DFT results

When Cr2ScGe2 (I4/mmm, No. 139) (biaxially strained by -1.5% in the (001) plane) is calculated with DFT (LDA), the density of states within about 0.2 eV of the Fermi level is 0.509 states/eV per atom and the largest spin moment on one atom is 2.664 μB.